Calculated properties

1. vanadium dioxide (Cmcm), (1 1 0) surface, 9.3 Å thin film: GGA-PBEsol magnetization M 0.3 μB/atom
2. CoNiZnGe (F-43m), (1 1 0) surface, 6.0 Å thin film: HSE (remark: doubtful) magnetization M 0.4 μB/atom
3. MnFeSnF6 (C2): r²SCAN magnetization M 1.0 μB/atom
4. Ti$_2$Pd$_2$Sn (R-3m), (10-11) surface, 11.1 Å thin film: MS0 magnetization M 0.5 μB/atom
5. Rb2AgNiF6 (Fm-3m): HSE magnetization M 0.1 μB/atom
6. Co$_3$Al$_4$ (R-3m), (10-11) surface, 6.8 Å thin film: GGA-PBEsol magnetization M 0.1 μB/atom
7. gadolinium cuprate (I4/mmm), (1 0 0) surface, 7.7 Å thin film: HSEsol magnetization M 2.0 μB/atom
8. RbCo$_2$Se$_2$ (I4/mmm), (1 0 1) surface, 11.0 Å thin film: GGA-PBEsol magnetization M 0.2 μB/atom
9. K$_3$CrH$_6$ (Fm-3m): HSE12s magnetization M 0.3 μB/atom
10. iron(II) fluoride, (001) surface slab, thickness ≈ 10 Å, H substituted for the outermost F: LDA magnetization M 1.3 μB/atom
11. triiron silicide (P6$_3$/mmc), (0001) surface, 4.1 Å thin film: GGA-PBEsol magnetization M 1.4 μB/atom
12. VNbO$_4$ (Pbcn), (0 1 0) surface, 17.2 Å thin film: WC magnetization M 0.3 μB/atom
13. Hf2TiCrC4 (C2/m), (010) surface, 6.3 Å film: r²SCAN magnetization M 0.1 μB/atom
14. Fe$_7$Ni$_3$ (C2/m), (1 0 0) surface, 18.8 Å thin film: r²SCAN magnetization M 2.1 μB/atom
15. Ta$_2$Fe$_3$Ga (P6$_3$/mmc): HSE magnetization M 1.0 μB/atom
16. PuOs$_2$Si$_2$ (I4/mmm), (1 0 0) surface, 6.1 Å thin film: LDA magnetization M 1.1 μB/atom
17. MgLa$_2$IrO$_6$ (P2$_1$/c): HISS magnetization M 0.1 μB/atom
18. V$_2$MnBr$_6$ (C2/m), two-dimensional crystal, 1 layer thick: r²SCAN (remark: not the ground state) magnetization M 1.2 μB/atom
19. Mn3Au4 (I4/mmm): GGA-PBEsol (remark: not the ground state) magnetization M 1.6 μB/atom
20. BaMn$_2$C$_2$ (I4/mmm), (1 0 1) surface, 10.2 Å thin film: GGA-PBEsol magnetization M 0.4 μB/atom
21. W4Mo4CoNi (P1): GGA-PBEsol magnetization M 0.2 μB/atom
22. BaMnAs$_2$O$_8$ (C2/m), (1 0 0) surface, 8.1 Å thin film: r²SCAN+rVV10 (remark: not the ground state) magnetization M 0.1 μB/atom
23. CrPdAgAu (Pmmm): GGA-PBEsol magnetization M 1.0 μB/atom
24. GdCuO$_2$, (11-20) surface slab, roughly 7 angstroms thick, using the ordered phase's crystallographic axes, outermost gadolinium atoms replaced by cobalt: GGA-PBEsol magnetization M 1.4 μB/atom
25. Mn$_4$GeS$_8$ (F-43m): r²SCAN+rVV10 magnetization M 1.2 μB/atom
26. CrSeI (P2$_1$/m), two-dimensional crystal, 2-layer slab: TM magnetization M 1.0 μB/atom
27. La3Fe2B2N3 (I4/mmm): r²SCAN magnetization M 0.3 μB/atom
28. Nb$_2$Co$_3$Sn (P6$_3$/mmc), (10-10) surface, 4.3 Å thin film: r²SCAN+rVV10 magnetization M 0.9 μB/atom
29. SrMnTeO$_6$ (P312), (11-20) surface, 10.2 Å thin film: BEEF-vdW magnetization M 0.3 μB/atom
30. MnRhTe (F-43m), (110) surface, 10.7 Å film: WC magnetization M 1.3 μB/atom
31. BaCaZn, (110) surface slab, thickness ≈ 11 Å, Eu substituted for the outermost Ba: optPBE-vdW magnetization M 1.2 μB/atom
32. Mg$_2$TiAu$_3$ (P4/mmm), (1 0 1) surface, 12.1 Å thin film: r²SCAN magnetization M 0.2 μB/atom